First-principles data

Crystal  Case  Theory  Remark  Change in specific resistance relative to the clean grain boundary [fΩ m²]  RA product [fΩ m²]  Mean electron reflectance [%]  Landauer G/A [×10¹⁵ S/m²]
Cl at the Σ3 (112)[1-10] symmetric tilt grain boundary (coherent twin) in bcc W  substituting for W, 2.71 solute atoms per nm²  PBEsol+SOC + Landauer transport  the same calculation in r2SCAN missed its lab check on pure metals' clean boundaries; may not be converged  0.48  1.67  56.6  0.3384